α-quartz SiO2 [P3221], C on O's site next to Mg on Si's site, in its lowest form at each charge; HSE06 (remark: the spin is unsure; the supercell may bias an open shell's anisotropy; depends on the cell's size; its two charges lie on unlike sites or axes; it may have changed its form; not checked against measurements); (0/-1) charge transition level above the VBM at +2% biaxial strain in the (001) plane: 5.033 eV
GaN, Cd dopant on a Ga site neighboring a F dopant on a N site (Cd_{Ga}–F_{N}), lowest-energy structure taken separately for each charge; HSE06 (remark: a charge isn't stable at this strain; not checked against measurements); (+1/-1) charge transition level above the VBM at +2% biaxial strain in the (001) plane: 3.046 eV